Within GGA-PBE, Sn3Si3Ge10 (space group Imm2) is found to have an energy relative to the composition-weighted average of Sn₃Ge₅ and Si₃Ge₅ in their Amm2 forms of 16.34 meV/atom.